Calculated properties

SrDy2O4 in Pnma, orthorhombic; HISS (remark: 4f levels left out); theoretical electronic band gap at the HISS level 6.02 eV; offset of the lowest direct gap above the band gap calculated with HISS 0.00 eV